Task: estimate the r²SCAN+rVV10 result for a surface Hf atom (bonded to 5 O and N, and to N of the adsorbate; 1.2 Å below the adsorbate-free surface's top heavy atom) beside intact adsorbed pyridine on aminated monoclinic HfO2(001), with 3.8 bridging NH2 and 3.8 bridging OH per nm² (coverage 0.95 per nm²) (remark: the surface is metastable, as it has a lower form).
Answer: smallest bond length d(Hf–O) 2.00 Å, d_max(Hf–O) 2.26 Å, bond length d(Hf-N) 2.22 Å and Hf(surface)-N(adsorbate) bond distance 2.64 Å